Calculated properties

Compound; Space group; Case; Functional; Remark; Result
InB2Sb3; Imm2; -; PET-OMat-S (machine-learned potential); -; elastic Debye temperature 291.8 K
Ba2ZnSeO6; Fm-3m; -1.2% axial strain in the [001] direction; SevenNet-0 (machine-learned potential); -; volume 13.7 Å³ per atom
LaCoAuGa2; P4/nmm; -; r2SCAN+rVV10; -; volume 18.7 Å³ per atom
Ti4GaC2O; P-6m2; -; MACE-MPA-0 (machine-learned potential); -; bulk modulus 152 GPa
Na4AuI2Cl; P-1; -; PBEsol; -; hole mass (harmonic mean over directions) 0.929 m_e
C10H6As4Te4; Fmmm; -; SCAN+rVV10; doubtful; mean electron mass 0.67 electron masses
WCrSi4C6; P3m1; +1.6% equibiaxial strain in (0001); PBEsol+DMFT; -; "largest lasting moment of a d shell in the paramagnet 1.715 μB; largest instantaneous moment of a d shell 2.390 μB"
Pt2AgAuGa4; Pm; +1% equibiaxial strain in (010); HSE06; -; calculated band gap 0.00 eV
Sc2VAsO8; I-4; +2% axial strain in the [001] direction; r²SCAN; -; volume 10.5 Å³ per atom
Ta2SnO6; C2/c; -1.5% biaxial strain in the (010) plane; GLLB-SC; doubtful; mean electron mass 1.87 electron masses
Cd7HgS7Se; R3m; +2% uniaxial strain along [0001]; PBEsol+D3; -; calculated band gap 0.21 eV
K2FeSe2; Ibam; -; HISS; doubtful: it relaxed to a cell whose proportions differ from the given one's by over 8%; net moment 0.80 μB per atom